## Al(acac)I adsorbed on Al-terminated Ni2Al3(10-11), acac: acetylacetonate
rev-vdW-DF2 results
adsorbate Al–I bond length: 2.52 Å